amorphous In53Zn28Ga19 oxide; r2SCAN with HSE06's shift (remark: a learned potential made the glass); real part of the refractive index at 633 nm: 2.079
melt-quenched amorphous La2O3, cerium replacing lanthanum (Ce_La), mean over sites, Fermi level at the valence band's top, against fcc Ce and double hcp La; DFT (r2SCAN) (remark: the same calculation in HSE06 failed its lab check; a learned potential made the glass); formation energy for q = +1: -2.32 eV; formation energy for q = 0: 0.02 eV
melt-quenched amorphous TeO2, hydrogen replacing oxygen (H_O), mean over sites, Fermi level at the valence band's top, against H2 molecules and O2 molecules; hybrid DFT (HSE06) (remark: this method failed its lab check; a learned potential made the glass); formation energy for q = +1: 0.08 eV; formation energy for q = 0: 2.94 eV; formation energy for q = -1: 4.74 eV
amorphous Ga2O3, La on Ga's site, mean over sites; hybrid DFT (HSE06) (remark: this method failed its lab check; a learned potential made the glass; the carrier often lies away from the defect); (+1/0) charge transition level above the VBM: 0.92 eV; (+1/0) charge transition level below the CBM: 2.83 eV
melt-quenched amorphous SiTeSe (atomic ratio Si:Te:Se = 37:40:23); r2SCAN+rVV10 (remark: a learned potential made the glass); high-frequency relative permittivity (ε∞): 7.09; ε(0): 9.43
melt-quenched amorphous Hf–Al–Ti–Nb–O (10.2 at.% Hf, 9.8 at.% Al, 7.5 at.% Ti, 6.4 at.% Nb and 66.1 at.% O); r2SCAN with HSE06's shift (remark: a learned potential made the glass); computed Tauc gap: 4.363 eV; real part of the refractive index at 633 nm: 2.084
melt-quenched amorphous In2O3, holes trapped by the film itself, mean over sites; hybrid DFT (HSE06) (remark: this method missed its lab check; a learned potential made the glass; only 1 of 6 sites gave a value); Et − EV, vertical transition +1 → +2: -0.46 eV; vertical charge transition level below the CBM, charge +1 to +2: 2.66 eV
melt-quenched amorphous Ta–Ti–Nb–O (17.3 at.% Ta, 9 at.% Ti, 3.6 at.% Nb and 70.1 at.% O); r2SCAN with HSE06's shift (remark: a learned potential made the glass); computed Tauc gap: 4.382 eV; real part of the refractive index at 633 nm: 2.200
amorphous Nb25Zr23Te52 oxide; DFT (r2SCAN) (remark: a learned potential made the glass); εs: 22.512
melt-quenched amorphous Si–Ca–O–N (29.3 at.% Si, 13.8 at.% Ca, 26.2 at.% O and 30.8 at.% N); r2SCAN+rVV10 (remark: a learned potential made the glass); harmonic heat capacity at 100 K: 0.240 J/g·K; harmonic heat capacity at 150 K: 0.391 J/g·K; harmonic heat capacity at 200 K: 0.517 J/g·K; harmonic heat capacity at 250 K: 0.620 J/g·K; harmonic heat capacity at 300 K: 0.705 J/g·K; harmonic heat capacity at 400 K: 0.829 J/g·K
melt-quenched amorphous Zr2Al2O7, cobalt replacing aluminum (Co_Al), mean over sites; hybrid DFT (HSE06) (remark: this method missed its lab check; a learned potential made the glass); Et − EV, vertical transition -2 → -1: 3.31 eV; vertical charge transition level below the CBM, charge -2 to -1: 1.99 eV
melt-quenched amorphous Ta–Zr–O (26.6 at.% Ta, 2.3 at.% Zr and 71.1 at.% O); DFT (r2SCAN) (remark: a learned potential made the glass); εs: 19.132
melt-quenched amorphous Zr–Si–O (26.3 at.% Zr, 7 at.% Si and 66.7 at.% O); r2SCAN+rVV10 (remark: a learned potential made the glass); Cahill-Pohl lower limit to the thermal conductivity at 300 K: 1.1 W m⁻¹ K⁻¹; high-temperature minimum thermal conductivity (Cahill model): 1.2 W m⁻¹ K⁻¹; compressional wave velocity: 5.78 km/s; S-wave velocity: 3.07 km/s
amorphous Mg28Ta26Hf24Al22 oxide; r2SCAN+rVV10 (remark: a learned potential made the glass); mass density (ρ): 6.736 g/cc; elastic modulus: 129.520 GPa; mean cation coordination number: 5.529; average bond distance: 2.003 Å; formation energy: -3.239 eV/atom
amorphous Si17Se83; hybrid DFT (HSE06) (remark: a learned potential made the glass); computed band gap excluding tail states: 2.531 eV
melt-quenched amorphous Si–K–Ca–O (24 at.% Si, 8.4 at.% K, 7.6 at.% Ca and 59.9 at.% O); r2SCAN+rVV10 (remark: a learned potential made the glass; the cells have voids); average BEC of Ca: 2.27 e; average BEC of K: 1.17 e; average BEC of O: -1.67 e; average BEC of Si: 3.02 e
melt-quenched amorphous GeAsSe (atomic ratio Ge:As:Se = 30:21:49); r2SCAN+rVV10 (remark: a learned potential made the glass; this method failed its lab check; its conductivities tend to be low); Allen-Feldman thermal conductivity at 100 K: 0.152 W m⁻¹ K⁻¹; Allen-Feldman thermal conductivity at 150 K: 0.163 W m⁻¹ K⁻¹; Allen-Feldman thermal conductivity at 200 K: 0.167 W m⁻¹ K⁻¹; Allen-Feldman thermal conductivity at 250 K: 0.170 W m⁻¹ K⁻¹; Allen-Feldman thermal conductivity at 400 K: 0.172 W m⁻¹ K⁻¹; Allen-Feldman thermal conductivity at 500 K: 0.173 W m⁻¹ K⁻¹
melt-quenched amorphous Si–P–Ca–O (23.8 at.% Si, 5.4 at.% P, 4.8 at.% Ca and 66 at.% O); r2SCAN+rVV10 (remark: a learned potential made the glass; the cells have voids; this method failed its lab check; its conductivities tend to be low); Allen-Feldman thermal conductivity at 600 K: 0.989 W m⁻¹ K⁻¹
amorphous Ga37Zn29Sn21Al13 oxide; r2SCAN+rVV10 (remark: a learned potential made the glass); high-frequency relative permittivity (ε∞): 3.73; ε(0): 12.4
melt-quenched amorphous Hf–Ta–Ba–O (19.8 at.% Hf, 10.1 at.% Ta, 2.6 at.% Ba and 67.5 at.% O); r2SCAN+rVV10 (remark: a learned potential made the glass); average BEC of Ba: 2.93 e; average BEC of Hf: 5.00 e; average BEC of O: -2.43 e; average BEC of Ta: 5.66 e
melt-quenched amorphous GeSiSbTeSe (atomic ratio Ge:Si:Sb:Te:Se = 36:7:5:8.8:43.2); a learned potential; mass density (ρ): 4.580 g/cc; number density: 34.664 atoms/nm³; average coordination number: 2.960
melt-quenched amorphous Si4N2O5, interstitial fluorine (F_i); hybrid DFT (HSE06) (remark: this method missed its lab check in oxides; a learned potential made the glass; HSE06 spreads holes too much in silica; only 3 of 6 sites gave a value); σ of the vertical level E − EV over sites, q = 0 → -1: 0.63 eV
melt-quenched amorphous SiCN:H (16 at.% Si, 51 at.% C, 13 at.% N and 20 at.% H, ρ = 2.572 g/cm³); r2SCAN+rVV10 (remark: a learned potential made the glass; the alloy has partly unmixed); harmonic heat capacity at 100 K: 0.155 J/g·K; harmonic heat capacity at 150 K: 0.312 J/g·K; harmonic heat capacity at 200 K: 0.474 J/g·K; harmonic heat capacity at 250 K: 0.631 J/g·K; harmonic heat capacity at 300 K: 0.777 J/g·K; harmonic heat capacity at 400 K: 1.03 J/g·K
melt-quenched amorphous Al–B–Ca–Si–O (17.9 at.% Al, 12.6 at.% B, 6.9 at.% Ca, 3.3 at.% Si and 59.3 at.% O); r2SCAN+rVV10 (remark: a learned potential made the glass); average BEC of Al: 2.69 e; average BEC of B: 2.12 e; average BEC of Ca: 2.38 e; average BEC of O: -1.71 e; average BEC of Si: 3.04 e